First-principles data

r2SCAN gives tetragonal BaNi2As2 [I4/mmm] a formation energy per atom of -0.7 eV/atom.
PBEsol gives Ca₂SmRh₂ [C2/m, monoclinic] a formation energy per atom of -0.4 eV/atom.